Calculated properties

Calculations on Ca3Mn2O7 (I4/mmm) with r2SCAN+U shifted to the HSE06 gap yield a static refractive index n(0) of 2.31, an ion-clamped dielectric constant of 5.35, an index of refraction n for 589 nm light of 2.47, a long-wavelength birefringence of 0.019, an optical anisotropy Δn (589 nm) of 0.013 and a direct absorption onset at α = 1 μm⁻¹ of 2.85 eV.
Calculations on Ba3Pt3Zn (C2/m, monoclinic) with r2SCAN yield an occupation n_5p per Ba atom of 6.0, a normalized first moment of the occupied Ba 5p projected density of states about E_F of -13.75 eV, an occupation n_5d per Pt atom of 9.5, a normalized first moment of the occupied Pt 5d projected density of states about E_F of -2.67 eV, an occupation n_3d per Zn atom of 10 and a normalized first moment of the occupied Zn 3d projected density of states about E_F of -7.25 eV.